{"compound": "monoclinic HfO2", "space_group": "P21/c", "system": "La(Hf)–H(i) complex, net spin moment: 0 μB for charge 0, 1 μB for charge -1", "method": "r²SCAN + one-dimensional multiphonon theory with HSE06 coupling", "remark": "one charge is never the lowest (negative U); one charge would lose its carrier to a band; from an extrapolated curve; such values missed their lab check badly, and real capture can be far faster", "electron capture cross-section σ_n at room temperature via direct multiphonon emission, defect charge q = 0 before capture [cm²]": 5.6e-18}
{"compound": "β-Si3N4 (0001) with surface densities of 6.0 nm⁻² for NH2 and 6.0 nm⁻² for NH", "system": "C atom (bonded to 3 H and Al; one of 3 alike) of intact adsorbed AlMe3, θ = 0.67 nm⁻²", "method": "r²SCAN ΔSCF on r²SCAN+rVV10 geometries", "remark": "its lab check passed, but had no case like this", "C 1s core ionization energy (relative to the vacuum level of the surface with no adsorbate, calibrated using one experimental peak) [eV]": 286.92}
{"compound": "3C-SiC", "space_group": "F-43m", "system": "B on Si's site, charge -1, no free-carrier scattering", "method": "HSE06 (partly with r²SCAN force constants) + T-matrix and Boltzmann transport", "remark": "the same calculation in r2SCAN missed its lab check on dopants that give free carriers; the defect's scattering is probably a little low", "defect concentration giving Δκ_L/κ_L,0 = −10% at room temperature [cm^-3]": 4.1e+19, "defect concentration giving Δκ_L/κ_L,0 = −50% at room temperature [cm^-3]": 8.2e+20}
{"compound": "Al(CH3)Cl adsorbed on Co(0001)", "method": "rev-vdW-DF2", "remark": "some starts fell apart, so it may be short-lived", "Bader net charge Q_ads [e]": 0.52, "work function change upon adsorption at one adsorbate per 0.85 nm² [eV]": -0.19, "harmonic ν_max of the adsorbate [cm-1]": 3024}